Simulation summary

Calculations on the (11-20) surface of La2AgSi3 [P-6m2] (8.4 Å film) with DFT-r2SCAN yield a surface energy of 1.04 J m-2.
With PET-OMat-S (machine-learned potential), we obtain for the neutral P vacancy in tetragonal Y2Ir5P2 [P4/mmm, No. 123] (relative to the pure elements, supercell of 36 atoms) an E_f of 3.27 eV.
With v2-sregTM, we obtain for a neutral P-on-Co antisite in KH2CoPO5 [Pmn21] (40-atom cell) a M_tot per cell of 8.011 μB and a highest spin moment of any atom of 2.488 μB.
With DFT-r2SCAN, we obtain for monoclinic ordered Al0.5In1.5O3 [Cm, No. 8] a directional harmonic mean hole mass ⟨1/mh*⟩⁻¹ of 1.503 mₑ and a ΔE_mix vs. C2/m In2O3 and C2/m Al2O3 of 94.25 meV atom⁻¹.
With r2SCAN+SOC, we obtain for a Ta atom occupying a W lattice site in tetragonal ordered W0.5Mo0.5Pd2 [P4/mmm, No. 123] (substituted fraction x = 1/9) (remark: doubtful: it includes the strain energy of another functional's geometry) a substitutional energy of -1.11 eV.
Calculations on the (001) facet of monoclinic SrCaAg [C2/m, No. 12] (d_slab = 7.2 Å) with DFT-HSE06 yield a WF of 2.78 eV.
Calculations on an Ag atom occupying a K lattice site in monoclinic KCuBi2S4 [P21, No. 4] (substituted fraction x = 1/4) with PBEsol+D3(BJ) (remark: doubtful: it includes the strain energy of another functional's geometry) yield a substitutional energy of 3.59 eV.
With DFT-HSE06, we obtain for a neutral S interstitial in ScPd5S [P4/mmm] (28-atom cell, from the pure elements) (remark: doubtful: it includes the strain energy of another functional's geometry) an E_f of 1.57 eV.
Calculations on a Bi atom occupying a Sn lattice site in rhombohedral Sr4SnO6 [R-3c, No. 167] (substituted fraction x = 1/4) with DFT-HSE06 yield a calculated maximum gap around the Fermi energy of 1.926 eV, a calculated ε(lowest unoccupied) − ε(highest occupied) of 1.133 eV, a M_tot per cell of 1 μB and a highest spin moment of any atom of 0.154 μB.
With r2SCAN+SOC, we obtain for F substituting for B in La3Rh9B2Sb [P-3m1] (1 in 4) (remark: doubtful: it includes the strain energy of another functional's geometry) a substitutional energy of 0.43 eV.
Calculations on the (100) surface of FrTl2Cl3 [I4/mmm] (7.0 Å film) with N12-SX yield an ionization energy of 5.88 eV.
With DFT-r2SCAN, we obtain for rhombohedral Mg3ZnC4N8 [R-3m, No. 166] a ΔE_mix vs. R-3m MgCN2 and R-3m ZnCN2 of 0.683 meV atom⁻¹.
With vdW-DF3-opt2, we obtain for rhombohedral Ta2Nb5 [R-3m, No. 166] a N(E) within ~0.2 eV of EF of 1.436 states/eV per atom.
With rev-vdW-DF2, we obtain for monoclinic TiPt3S3Se5 [Cm, No. 8] a N(E) within ~0.4 eV of EF of 0.204 states/eV per atom.
With AM05, we obtain for a Si atom occupying a Ga lattice site in cubic ordered In0.75Ga0.25Bi [P-43m, No. 215] (substituted fraction x = 1/4) (remark: doubtful: it includes the strain energy of another functional's geometry) a substitutional energy of 0.95 eV.
With DFT-r2SCAN, we obtain for the (100) facet of tetragonal MgInAl [P4/nmm, No. 129] (d_slab = 9.3 Å) (remark: doubtful) a N(E) within ~0.2 eV of EF of 0.404 states/eV per atom.